At the r²SCAN level, RbNa2ScF6 (Pc) shows a mass per unit volume of 3.29 g/cc and a cohesive energy of 4.74 eV per atom.
At the r²SCAN+U level, NaBaVO4 (P-3m1, No. 164) shows a mass per unit volume of 4.14 g/cc.
According to r²SCAN, Mn3Pb2 (Ibam, No. 72) has a mass per unit volume of 8.95 g/cc, an energy relative to competing phases of 226 meV atom⁻¹, a cohesive energy of 2.84 eV per atom and a DOS(E_F) of 0.61 per eV per atom.
According to r²SCAN, CaCdUF8 (I-4m2) has a mass per unit volume of 5.50 g/cc and a cohesive energy of 5.04 eV per atom.